Calculated properties

crystal, space group, case, functional, remark, result
cleavage of Si2H6* into SiH3SiH2* and H* on the (10-15) face of ruthenium predosed with 2.4 Me-amd per square nanometre, -, "1.69 nm² cell, Me-amd: N,N'-dimethylacetamidinate", optB88-vdW//rev-vdW-DF2, the same calculation in rev-vdW-DF2 missed its lab check on clean surfaces' barriers; an adsorbate has partly split; an adsorbed state may be short-lived, reverse E_a relative to isolated adsorbed products 0.61 eV
free-standing (-111) slab of monoclinic (P21/c) Hf0.5Zr0.5O2 with 6 cation layers, -, "Hf and Zr in alternate planes, with 2 H2O taken up on each face, doped with 1 Ge for Hf per 44 Å² cell, dopants in the second cation layer at the face with the higher vacuum level before doping", r2SCAN+rVV10, not checked against measurements; sensitive to the arrangement of H, "average bond-vector distortion on doping, cation layer 1 counted from the higher-vacuum-level face of the undoped film 0.11 Å; average bond-vector distortion on doping, cation layer 2 counted from the higher-vacuum-level face of the undoped film 0.22 Å; average bond-vector distortion on doping, cation layer 3 counted from the higher-vacuum-level face of the undoped film 0.08 Å; average bond-vector distortion on doping, cation layer 4 counted from the higher-vacuum-level face of the undoped film 0.02 Å; average bond-vector distortion on doping, cation layer 5 counted from the higher-vacuum-level face of the undoped film 0.01 Å; average bond-vector distortion on doping, cation layer 6 counted from the higher-vacuum-level face of the undoped film 0.01 Å"
amorphous oxide of In and Ga in the atomic ratio 3:1, -, "In atom (bonded to 6 O at 2.08 to 2.48 Å), pristine structure from quench run 7", HSE06 on r2SCAN geometries, "such values missed their lab check, which had only other elements; a learned potential made the glass", ¹¹⁵In quadrupolar coupling constant C_Q 282 MHz
gas-phase proton-transfer reaction Sn(NH2)3Cl + NH3 → Sn(NH2)4 + HCl, -, -, collision-limit rate theory on PBE0-D3(BJ)//ωB97X-D3(BJ), "the same calculation in ωB97M-V missed its lab check on rates; no saddle was found, and the real rate may be far lower", "log10 rate constant (upper bound, cm3 molecule-1 s-1, 100 °C, high-P limit) -23.8; log10 rate constant (upper bound, cm3 molecule-1 s-1, 200 °C, high-P limit) -20.8; log10 rate constant (upper bound, cm3 molecule-1 s-1, 300 °C, high-P limit) -18.8; log10 rate constant (upper bound, cm3 molecule-1 s-1, 400 °C, high-P limit) -17.3"
beta-Si3N4, P63/m, "Hf on Si's site next to a vacancy of N, on the N site with 3 Si neighbours at a mean 1.73 Å, net spin 0 μB at charge -1 and 1 μB at charge -2, in a metastable form at charge -2", HSE06, "such barriers missed their lab check, and real ones can be far lower", "classical barrier to electron trapping by the defect in charge state -1, from configuration-coordinate curves 0.01 eV; Marcus barrier for electron capture in charge state -1 0.01 eV"
reaction Ni(tmeda)Cl2(g) + HCHO(g) → Ni(s) + tmeda(g) + CO(g) + 2 HCl(g), -, tmeda: tetramethylethylenediamine, r2SCAN+rVV10//rev-vdW-DF2, "this method missed its lab check, putting depositions too far uphill", "ΔE_elec of reaction 1.87 eV; free energy change of the reaction at 200 °C, 1 bar of each gas 0.11 eV; free energy change of the reaction at 300 °C, 1 bar of each gas -0.20 eV; free energy change of the reaction at 400 °C, 1 bar of each gas -0.51 eV"
Sb in place of Si at the coincident-lattice interface between the Si-terminated (111) face of NiSi2 and the N-terminated (111) face of TiN, -, "one solute atom per 0.88 nm², with TiN strained -2.8% and -2.8% to fit a 7:12 surface-cell match at 10.9° rotation", r²SCAN, "not checked against measurements; an idealized interface, with no sites tried inside the TiN", impurity segregation energy at the most favourable site with respect to a substitutional lattice site in bulk NiSi2 (negative = exothermic) -1.36 eV
a 6-atom Fe cluster on Rh(111), -, "lowest form found, unreacted with the surface", PBEsol, the same calculation in r2SCAN+rVV10 missed its lab check, "island binding energy per atom with respect to well-separated adatoms (> 0 if bound) 0.33 eV; binding energy of one atom to the rest of the adsorbed cluster, relative to an isolated adatom (positive if bound) 0.45 eV; energy per atom relative to the bulk metal 0.63 eV; E_b/n relative to isolated gas-phase atoms (positive = bound) 5.03 eV; fragmentation energy into adsorbed clusters of 4 and 2 atoms 0.84 eV; fragmentation energy into adsorbed clusters of 3 and 3 atoms 0.75 eV"
wurtzite aluminium nitride, -, "tungsten replacing aluminum, μ_tot(q = +3) = 0 μB, μ_tot(q = +2) = 1 μB", DD-r2SCAN, such values missed their lab check, "relaxation energy in charge state +3, from the equilibrium geometry of charge state +2 0.86 eV; Huang–Rhys factor for lattice relaxation after the charge-state change +2 → +3, evaluated in charge state +3 14; effective phonon frequency ħΩ for charge state +3 in the +3/+2 configuration coordinate diagram 53 meV; relaxation energy in charge state +2, from the equilibrium geometry of charge state +3 0.84 eV; Huang–Rhys factor for lattice relaxation after the charge-state change +3 → +2, evaluated in charge state +2 14; effective phonon frequency ħΩ for charge state +2 in the +3/+2 configuration coordinate diagram 51 meV"
SnO2 (P42/mnm) at a substitutional Se doping level of 5.7×10²⁰/cm³ (1.04% of O positions), -, "periodic charge-neutral dopants, lattice of the undoped crystal from r2SCAN, site point group m, no spin-orbit coupling", r²SCAN, "not checked against measurements; another form is close in energy, and other methods may prefer it", "host-core-aligned shift of the valence band maximum (VBM) with doping -0.038 eV; fraction of spectral weight preserved at the valence band edge 91 %; atom-projected weight of Se at the valence band edge E_V 0.8 %; energy shift of the bottom of the conduction band on doping, with the cores of the host atoms lined up 0.061 eV; conduction-band-edge spectral weight after doping 98 %; Se share of the CB edge 1.2 %"
"aqueous GeH(SiH3)2-OH + HF + H3O⁺ reaction (Ge–O cleavage, SiGe cluster model)", -, "3 extra explicit H2O, [preassociated etchant] = 1 M, associative mechanism", ωB97M-V/C-PCM//B3LYP-D4, "this method missed its lab check; rough, as its top isn't a saddle", "free energy of activation ΔG_act (25 °C, max. rise from reactants or any prior minimum) 16.7 kJ mol⁻¹; log10 of the pseudo-first-order Eyring rate constant per bond in s⁻¹ at 25 °C and 1 mol/L preassociated etchant 9.9"
the reaction MoCp2Cl2* + O* → Mo(cyclo[CCHCHCHCH])CpCl2* + OH* on Mo(110) precovered with 9.1 O per nm², -, 1.75 nm² cell, harmonic transition-state theory on rev-vdW-DF2, "this method missed its lab check on clean surfaces' barriers; the barrier may be far too high, as the path may not begin at the reactant's lowest pose; may be too fast, as any rise to the separated fragments isn't counted", "log10(k_f/s⁻¹) at 200 °C, per site at unit coverages -2.1; log10(k_f/s⁻¹) at 300 °C, per site at unit coverages 0.6; log10(k_f/s⁻¹) at 400 °C, per site at unit coverages 2.5"
amorphous oxide of In and Zn in the atomic ratio 5:1, -, "In atom (bonded to 5 O; 2.70 Å from the defect) at an O vacancy (charge +2; the missing O was bonded to 4 In; nearest metals In at 2.3 Å, In at 2.7 Å, In at 2.7 Å, In at 2.9 Å and In at 3.5 Å)", r²SCAN, "not checked against measurements; a learned potential made the glass; includes a lasting rearrangement of the glass; without the cell's charged background, about 0.2 eV higher per unit of positive charge; with the core hole its sign may differ", initial-state In 1s core-level binding energy shift relative to the In average in the defect-free film 0.94 eV; initial-state In 1s core-level binding energy shift relative to the same atom in the defect-free structure 0.42 eV
clean Au(111), -, "ordered monolayer of the carboxylic acid C13H23F3O2 (R-COOH → RCOO* + ½ H2, R = 12,12,12-trifluorododecyl), 3.92 molecules/nm², 2 per cell", rev-vdW-DF2, this kind of calculation missed its lab check; without the herringbone reconstruction, "monolayer height, measured from the uncoated surface's highest atom to the molecules' highest atom with H omitted 15.0 Å"
"free-standing Hf0.5Zr0.5O2 slab (parent phase: polar orthorhombic Pca21, orientation: (101), cation layers: 8)", -, "polar axis along c, alternating Hf and Zr planes, 1 NH3 adsorbed per 37 Å² surface cell on each side", r2SCAN+rVV10, not checked against measurements; it may have no barrier to the lower form; only metastable, "mid-film polar off-centering as a proportion of bulk, measured along the bulk off-centering direction 53 %; in-plane cation–anion polar displacement magnitude δ_∥ at the film center 0.161 Å; cation off-centring towards the positive face, measured relative to the anions at the film centre 0.057 Å"
Si2H6 on an initially clean (110) surface of GaAs, -, "non-dissociative adsorption, θ = 0.74 nm⁻²", r2SCAN+rVV10, -, vacuum level shift ΔE_vac due to adsorption -0.34 eV